Calculated properties

gas-phase dissociative electron attachment e⁻ + NMe2Pr → CH2NMe2 + C2H5⁻, parent molecule: N,N-dimethylpropylamine
functional: ωB97M-V//ωB97X-D3(BJ)
remark: not checked against measurements
minimum energy thermochemically required for the reaction at 0 K: 3.58 eV

process RuF3(OH)(g) + e⁻ → RuF2(OH)(g) + F⁺(g) + 2e⁻
functional: PBE0-D3(BJ)//ωB97X-D3(BJ)
remark: not checked against measurements; a ground state's spin is unsure
minimum energy thermochemically required for the reaction at 0 K: 20.90 eV

electron-impact fragmentation of PO(OH)2 gas into the positive ion PO(OH)⁺ and the negative ion OH⁻
functional: PBE0-D3(BJ)//ωB97X-D3(BJ)
remark: not checked against measurements
minimum energy thermochemically required for the reaction at 0 K: 11.71 eV

the gas-phase dissociative ionization e⁻ + BH(PH3) → BH + PH3⁺ + 2 e⁻
functional: B2GP-PLYP-D3(BJ)//ωB97X-D3(BJ)
remark: not checked against measurements
minimum energy thermochemically required for the reaction at 0 K: 10.60 eV

dipolar dissociation (DD) channel e⁻ + CFBr2I → F⁻ + [CBr2I]⁺ + e⁻ (gas phase)
functional: ωB97M-V//ωB97X-D3(BJ)
remark: not checked against measurements
minimum energy thermochemically required for the reaction at 0 K: 8.77 eV

gas-phase dissociative ionization e⁻ + tBuF → tBu + F⁺ + 2 e⁻, parent molecule: tert-butyl fluoride
functional: r2SCAN-D4//ωB97X-D3(BJ)
minimum energy thermochemically required for the reaction at 0 K: 22.27 eV

gas-phase dissociative electron attachment e⁻ + SnCl2(OtBu) → SnCl2 + OtBu⁻
functional: r2SCAN-D4//ωB97X-D3(BJ)
remark: not checked against measurements
minimum energy thermochemically required for the reaction at 0 K: -0.26 eV

gas-phase dissociative electron attachment e⁻ + Nb(NMe2)4 → Nb(NMe2)3⁻ + NMe2
functional: B2GP-PLYP-D3(BJ)//ωB97X-D3(BJ)
remark: not checked against measurements; a ground state's spin is unsure
minimum energy thermochemically required for the reaction at 0 K: 3.57 eV

gas-phase DI channel e⁻ + ZrHF → 2e⁻ + ZrF⁺ + H
functional: ωB97M-V//ωB97X-D3(BJ)
remark: not checked against measurements
minimum energy thermochemically required for the reaction at 0 K: 9.71 eV

gas-phase DI channel e⁻ + WH2Cl → 2e⁻ + WHCl⁺ + H
functional: r2SCAN-D4//ωB97X-D3(BJ)
remark: not checked against measurements
minimum energy thermochemically required for the reaction at 0 K: 11.13 eV

the gas-phase dissociative ionization e⁻ + AlCl3(thf) → AlCl3 + THF⁺ + 2 e⁻, thf: tetrahydrofuran
functional: r2SCAN-D4//ωB97X-D3(BJ)
remark: not checked against measurements
minimum energy thermochemically required for the reaction at 0 K: 10.50 eV

dissociative electron attachment to gas-phase GaCl(PH3) yielding Ga(PH3)⁻ + Cl
functional: B2GP-PLYP-D3(BJ)//ωB97X-D3(BJ)
remark: not checked against measurements
minimum energy thermochemically required for the reaction at 0 K: 4.41 eV

the gas-phase dissociative ionization e⁻ + Ru(allyl)Br(CO)3 → RuBr(CO)3 + allyl⁺ + 2 e⁻
functional: PBE0-D3(BJ)//ωB97X-D3(BJ)
remark: not checked against measurements
minimum energy thermochemically required for the reaction at 0 K: 10.66 eV

the gas-phase dissociative ionization e⁻ + Ni(CO)2(OH2) → Ni(CO)2⁺ + H2O + 2 e⁻
functional: B2GP-PLYP-D3(BJ)//ωB97X-D3(BJ)
remark: not checked against measurements; the double hybrid and the other functionals disagree
minimum energy thermochemically required for the reaction at 0 K: 9.78 eV

the gas-phase ion-pair formation e⁻ + GeO → Ge⁺ + O⁻ + e⁻
functional: r2SCAN-D4//ωB97X-D3(BJ)
remark: not checked against measurements
minimum energy thermochemically required for the reaction at 0 K: 13.22 eV

the gas-phase dissociative electron attachment e⁻ + SiH3(SMe) → SiH3 + SMe⁻
functional: r2SCAN-D4//ωB97X-D3(BJ)
remark: not checked against measurements
minimum energy thermochemically required for the reaction at 0 K: 1.68 eV

electron-attachment-induced cleavage of vapor-phase BiI2 into neutral BiI and the atomic iodine anion
functional: CCSD(T)//ωB97X-D3(BJ)
remark: not checked against measurements
minimum energy thermochemically required for the reaction at 0 K: -1.37 eV

gas-phase dissociative electron attachment e⁻ + WCp(CO) → W(CO) + Cp⁻
functional: ωB97M-V//ωB97X-D3(BJ)
remark: not checked against measurements; a ground state's spin is unsure
minimum energy thermochemically required for the reaction at 0 K: 2.94 eV

dissociative electron attachment to gas-phase TaOI yielding TaI⁻ + O
functional: r2SCAN-D4//ωB97X-D3(BJ)
remark: not checked against measurements; a ground state's spin is unsure
minimum energy thermochemically required for the reaction at 0 K: 6.92 eV

dipolar dissociation (DD) channel e⁻ + GaCl(NH3) → Cl⁻ + [Ga(NH3)]⁺ + e⁻ (gas phase)
functional: ωB97M-V//ωB97X-D3(BJ)
remark: not checked against measurements
minimum energy thermochemically required for the reaction at 0 K: 6.15 eV

the gas-phase ion-pair formation e⁻ + S(OH)(OEt) → S(OH)⁻ + OEt⁺ (rearranged) + e⁻
functional: ωB97M-V//ωB97X-D3(BJ)
remark: not checked against measurements
minimum energy thermochemically required for the reaction at 0 K: 7.42 eV

gas-phase dissociative ionization e⁻ + InCl2(NEtMe) → InCl(NEtMe)⁺ (rearranged) + Cl + 2 e⁻
functional: PBE0-D3(BJ)//ωB97X-D3(BJ)
remark: not checked against measurements
minimum energy thermochemically required for the reaction at 0 K: 10.66 eV

dipolar dissociation (DD) channel e⁻ + TiClBr2 → Br⁻ + [TiClBr]⁺ + e⁻ (gas phase)
functional: CCSD(T)//ωB97X-D3(BJ)
remark: not checked against measurements
minimum energy thermochemically required for the reaction at 0 K: 8.63 eV

electron-attachment-induced cleavage of vapor-phase TaHCl into neutral TaH and the atomic chlorine anion
functional: B2GP-PLYP-D3(BJ)//ωB97X-D3(BJ)
remark: not checked against measurements; includes a large, rough spin-orbit shift; a ground state's spin is unsure
minimum energy thermochemically required for the reaction at 0 K: 1.31 eV